Simulation summary

## Co1 Rh2 in Immm
r2SCAN results
density: 11.10 g/cm3
E$_{hull}$ (compound itself excluded from the hull): 81 meV per atom
cohesive energy of the solid: 5.14 eV/atom
density of states at the Fermi level: 1.16 per eV per atom

## Pd1 Sb1 Sr1 in Pnma
PBEsol results
density: 7.29 g/cm3
E$_{hull}$ (compound itself excluded from the hull): -25 meV per atom
density of states at the Fermi level: 0.54 per eV per atom

## Sc2Cu2In in P4/mbm
r2SCAN+rVV10 results
density: 6.23 g/cm3
E$_{hull}$ (compound itself excluded from the hull): -35 meV per atom
cohesive energy of the solid: 4.28 eV/atom
density of states at the Fermi level: 0.65 per eV per atom

## Be1 Hg3 Te4 in I$\bar{4}$2m
r2SCAN+rVV10 results
density: 7.50 g/cm3
E$_{hull}$ (compound itself excluded from the hull): 14 meV per atom
cohesive energy of the solid: 2.24 eV/atom